Simulation summary

- BaPuO3 (barium plutonate) [Pm-3m]: r²SCAN+U O quadrupolar coupling magnitude 0.686 MHz, highest-frequency O NQR line 0.185 MHz
- Ti5Ta2Co2Zn [P4/mbm]: r2SCAN meta-GGA Co quadrupolar coupling magnitude 91.8 MHz, highest-frequency Co NQR line 19.6 MHz, zz component of the Zn electric-field-gradient tensor in its principal axis system -1.42 ×10²¹ V/m², asymmetry parameter η of the Zn EFG tensor 0.00, Zn quadrupolar coupling magnitude 4.19 MHz, highest-frequency Zn NQR line 1.26 MHz
- Cs2VIBr5 [I4mm]: r²SCAN+U+rVV10 V quadrupolar coupling magnitude 10.7 MHz, highest-frequency V NQR line 2.29 MHz, zz component of the I electric-field-gradient tensor in its principal axis system 42.5 ×10²¹ V/m², asymmetry parameter η of the I EFG tensor 0.21, I quadrupolar coupling magnitude 707 MHz, highest-frequency I NQR line 210 MHz
- CaNi2P4 [I4/mmm]: r2SCAN meta-GGA Ni quadrupolar coupling magnitude 7.09 MHz, highest-frequency Ni NQR line 3.54 MHz, zz component of the P electric-field-gradient tensor in its principal axis system 7.15 ×10²¹ V/m², asymmetry parameter η of the P EFG tensor 0.42
- scheelite-type neodymium arsenate: r2SCAN meta-GGA O quadrupolar coupling magnitude 8.32 MHz, highest-frequency O NQR line 2.47 MHz
- RbZnPS4 [P21/m]: r²SCAN+rVV10 Zn quadrupolar coupling magnitude 14.7 MHz, highest-frequency Zn NQR line 4.20 MHz, zz component of the P electric-field-gradient tensor in its principal axis system 1.12 ×10²¹ V/m², asymmetry parameter η of the P EFG tensor 0.09
- LaPdSn3 [Pmn21]: r2SCAN meta-GGA Pd quadrupolar coupling magnitude 69.6 MHz, highest-frequency Pd NQR line 20.9 MHz
- Cs2MgH4 [I4/mmm]: r2SCAN meta-GGA Mg quadrupolar coupling magnitude 10.4 MHz, highest-frequency Mg NQR line 3.12 MHz
- RbUGeO5 [C2/c]: r²SCAN+U Ge quadrupolar coupling magnitude 7.35 MHz, highest-frequency Ge NQR line 1.18 MHz
- NbVMn2 [P4/mmm]: r2SCAN meta-GGA V quadrupolar coupling magnitude 1.18 MHz, highest-frequency V NQR line 0.252 MHz, zz component of the Mn electric-field-gradient tensor in its principal axis system 0.17 ×10²¹ V/m², asymmetry parameter η of the Mn EFG tensor 0.00, Mn quadrupolar coupling magnitude 1.36 MHz, highest-frequency Mn NQR line 0.407 MHz
- BaCaGa3 [Cmcm]: r2SCAN meta-GGA Ca quadrupolar coupling magnitude 0.980 MHz, highest-frequency Ca NQR line 0.197 MHz
- Bi2CrO6 [Aea2]: r2SCAN meta-GGA Cr quadrupolar coupling magnitude 17.7 MHz, highest-frequency Cr NQR line 8.85 MHz
- K2LaBr5 [Pnma]: r²SCAN+rVV10 La quadrupolar coupling magnitude 26.3 MHz, highest-frequency La NQR line 5.13 MHz
- La3TiBi5 [P63/mcm]: r²SCAN+rVV10 Ti quadrupolar coupling magnitude 20.7 MHz, highest-frequency Ti NQR line 4.44 MHz
- LaCo2Ga3 [Cmcm]: r2SCAN meta-GGA Co quadrupolar coupling magnitude 22.7 MHz, highest-frequency Co NQR line 4.85 MHz
- MoMnB2 [Amm2]: r2SCAN meta-GGA Mn quadrupolar coupling magnitude 13.0 MHz, highest-frequency Mn NQR line 3.89 MHz
- Sc3NiIn5 [P-62m]: r2SCAN meta-GGA Ni quadrupolar coupling magnitude 6.21 MHz, highest-frequency Ni NQR line 3.11 MHz
- LaNiCu2 [R3m]: r2SCAN meta-GGA Ni quadrupolar coupling magnitude 19.7 MHz, highest-frequency Ni NQR line 9.87 MHz
- C12H16Br2CuN8 [C2/c]: r²SCAN+rVV10 Br quadrupolar coupling magnitude 33.4 MHz, highest-frequency Br NQR line 18.3 MHz
- Gd2RhGa4Ge2 [I4/mmm]: r2SCAN meta-GGA Ge quadrupolar coupling magnitude 9.76 MHz, highest-frequency Ge NQR line 1.62 MHz
- SrCa2Ag [P4/mmm]: r2SCAN meta-GGA Ca quadrupolar coupling magnitude 0.229 MHz, highest-frequency Ca NQR line 0.049 MHz, zz component of the Ag electric-field-gradient tensor in its principal axis system 0.53 ×10²¹ V/m², asymmetry parameter η of the Ag EFG tensor 0.00
- HgAlICl4 [C2/m]: r²SCAN+rVV10 I quadrupolar coupling magnitude 1092 MHz, highest-frequency I NQR line 299 MHz
- Ba2BiCoO5 [Cmc21]: r²SCAN+U Co quadrupolar coupling magnitude 74.3 MHz, highest-frequency Co NQR line 15.2 MHz
- BaMgRhIn2 [P4/mmm]: r2SCAN meta-GGA Mg quadrupolar coupling magnitude 17.9 MHz, highest-frequency Mg NQR line 5.36 MHz, zz component of the Rh electric-field-gradient tensor in its principal axis system 1.73 ×10²¹ V/m², asymmetry parameter η of the Rh EFG tensor 0.00, zz component of the In electric-field-gradient tensor in its principal axis system -28.2 ×10²¹ V/m², asymmetry parameter η of the In EFG tensor 0.34